Computed values

| formula | system | theory | remark | product Si-H bond length (new bond) [angstrom] |
|---|---|---|---|---|
| H-terminated Si(110) (one H per surface Si atom) | etch step (*Si)SiF3 + HF(g) → *SiH + SiF4(g) (HF breaking the last Si-Si back bond; once the site has reacted with 2 HF), 1.25 nm² cell | r²SCAN+rVV10 | may include the relief of strain in an etched pit | 1.49 |